Relaxed structures from a DFT study of the gas-phase protolysis Pt(MeCp)(CH3)2I + HI → Pt(MeCp)(CH3)I2 + CH4

They can include metastable forms and fragments. Learned potentials proposed many of the starting structures.

A free molecule (7 C, 10 H, 2 I and 1 Pt atoms, singlet), relaxed in ωB97X-D3(BJ):
20
pbc="F F F"
Pt 0.403 -0.494 0.646
C 1 0.05 2.546
H 0.999 -0.813 3.219
H 2.018 0.458 2.473
H 0.299 0.81 2.916
C -2.064 -0.526 -1.748
H -1.862 -1.482 -2.25
H -2.569 0.146 -2.459
H -2.742 -0.716 -0.904
C -0.793 0.103 -1.272
C -0.698 1.182 -0.293
H -1.545 1.675 0.182
C 0.675 1.556 -0.171
H 1.071 2.348 0.464
C 1.445 0.634 -0.94
H 2.529 0.623 -1.04
C 0.517 -0.232 -1.65
H 0.798 -1.044 -2.32
I 2.043 -2.481 0.836
I -1.525 -1.797 1.763

An intermediate (8 C, 14 H, 2 I and 1 Pt atoms, singlet), relaxed in ωB97X-D3(BJ):
25
pbc="F F F"
Pt 0.361 0.233 0.61
C 2.755 0.485 -0.105
H 3.327 0.144 -0.982
H 2.979 1.525 0.147
H 2.947 -0.184 0.74
C -0.155 2.013 -0.31
H -1.072 2.395 0.155
H -0.284 1.751 -1.37
H 0.655 2.741 -0.183
C -2.39 -0.214 -1.155
H -1.832 -0.025 -2.086
H -3.193 -0.937 -1.37
H -2.849 0.717 -0.794
C -1.47 -0.795 -0.134
C -1.45 -0.533 1.296
H -2.166 0.083 1.84
C -0.469 -1.444 1.916
H -0.251 -1.497 2.982
C 0.208 -2.085 0.887
H 1.059 -2.758 0.993
C -0.365 -1.647 -0.386
H -0.01 -1.913 -1.387
I 1.019 1.665 2.663
I 0.895 -0.141 -3.304
H 1.751 0.419 -0.664
